Calculated properties

GaNaFr$_2$Cl$_5$F (space group I4mm, tetragonal) | DFT-HSE06 (remark: doubtful: it includes the strain energy of another functional's geometry) | ΔE$_{mix}$ vs. Fm$\bar{3}$m Fr$_2$NaGaF$_6$ and Fm$\bar{3}$m Fr$_2$NaGaCl$_6$: 13.72 meV per atom